First-principles data

compound  system  functional  Si 2p3/2 XPS peak position on a binding-energy scale zeroed at the adsorbate-free surface's vacuum level and calibrated with one measured line [eV]  EB(Si 2p3/2) − EB(substrate Si 2p3/2) [eV]  Si 2p3/2 CLS in the initial-state approximation, relative to the substrate peak [eV]  Si 2p3/2 core-level shift from the substrate line (final-state part only) [eV]
bare Si(100), with buckled dimers (p(2×2))  surface Si atom (bonded to 3 Si, and to O of the adsorbate; 0.4 Å below the adsorbate-free surface's top heavy atom) beside intact adsorbed HCHO, coverage 0.85 per nm²  r2SCAN ΔSCF on r2SCAN+rVV10 geometries  104.88  0.64  0.38  0.26